Simulation summary

HSE06 hybrid DFT run on a-SnO2 with interstitial H, mean across sites (remark: a learned potential made the glass; not checked against measurements; some of its traps are shallow in r2SCAN, and may ionise in a larger cell) finished: relative energy of OH beside two trapped electrons with respect to the hydride (q = -1) = -1.30 eV
HSE06 hybrid DFT run on H_i in a-Al-Sn-Zn-O (Al:Sn:Zn = 1:2:4), mean across sites (remark: a learned potential made the glass; not checked against measurements; some of its traps are shallow in r2SCAN, and may ionise in a larger cell) finished: relative energy of OH beside two trapped electrons with respect to the hydride (q = -1) = -0.76 eV
r2SCAN meta-GGA run on H_i in a-In-Si-Zn-O (In:Si:Zn = 3:1:2), mean across sites (remark: a learned potential made the glass; not checked against measurements; some of its traps are shallow in r2SCAN, and may ionise in a larger cell) finished: relative energy of OH beside two trapped electrons with respect to the hydride (q = -1) = -0.39 eV